DFT results

Task: estimate the binary-encounter-Bethe (BEB) theory on Hartree-Fock orbitals with an ωB97M-V threshold result for gaseous GeHMe2 (name: hydridodimethylgermanium) (remark: not checked against measurements).
Answer: electron collisional ionisation rate coefficient in a Maxwellian plasma with kT_e = 2 eV 5.4e-16 m³/s, electron collisional ionisation rate coefficient in a Maxwellian plasma with kT_e = 3 eV 3.2e-15 m³/s, electron collisional ionisation rate coefficient in a Maxwellian plasma with kT_e = 5 eV 1.7e-14 m³/s and electron collisional ionisation rate coefficient in a Maxwellian plasma with kT_e = 10 eV 7.8e-14 m³/s

Q: What does HSE06 on r²SCAN+rVV10 geometries give for Ca-doped tetragonal (P42/nmc) HfO2 with Ca on 3.12% of cation sites and compensating vacancies on 1.56% of O sites (polar-phase (111) in-plane lattice, ε∥ = +2%, this phase in its lowest-energy epitaxial orientation, single quasirandom Hf31CaO63 supercell) (remark: not checked against measurements; the tetragonal cell is distorted, and is tetragonal only on average)?
A: The calculated band gap Eg (counting any defect levels) is 5.70 eV.